Computed values

crystal, symmetry, case, theory, remark, result
Ta3Al5, Pmmm, -1% biaxial strain in the (001) plane, PET-OMat-S (machine-learned potential), -, "energy relative to the unstrained cell 2.085 meV/atom; mean in-plane stress, positive in tension -2.079 GPa"
CrMoC2, "R-3m, rhombohedral", -, SevenNet-l3i5 (machine-learned potential), -, bulk modulus 324 GPa
Zn6S5Te, "P3m1, trigonal", -, DFT (PBE), -, calculated smallest direct gap 0.204 eV
ZrW2TaSi4, "Pm, monoclinic", -, SevenNet-l3i5 (machine-learned potential), -, lowest optical phonon at the zone centre (negative if imaginary) 79.14 cm⁻¹
Ga4Al3As7, "Cm, monoclinic", Cm order with 43% unlike pairs, DFT (PBE), -, volume 24 Å³ per atom
Cd2AsI, "P3m1, trigonal", -, AM05, without LO-TO splitting, highest zone-center phonon 212 cm⁻¹
Sc3SbTe6, -, 2D sheet, HSE06 hybrid DFT, doubtful, electron affinity 4.6 eV
sigma-Ta2Al, "P4_2/mnm, tetragonal", at 10 GPa, r2SCAN meta-GGA, -, change in volume -4.801 %